Calculated properties

1. tetragonal Y2PtAg (P4/mmm, #123), neutral antisite silver on the platinum sublattice, 32-atom supercell: HSE N(E) within ~0.4 eV of E_F 0.551 states/eV per atom
2. orthorhombic Cu2GeSe2Te (Imm2, #44), (010) surface plane, 11.9 Å thick layer: GGA-PBEsol N(E) within ~0.2 eV of E_F 0.060 states/eV per atom